First-principles data

optB88-vdW//rev-vdW-DF2 predicts that CH3 on Ru(0001) with 1.9 chd nm⁻² preadsorbed (1.59 nm² cell, chd: 1,3-cyclohexadiene) (remark: the same calculation in rev-vdW-DF2 missed its lab check on clean surfaces; the clean surface's cell may differ in width) has a change in E_ads with respect to the pristine surface (positive = less strongly bound) of 0.16 eV.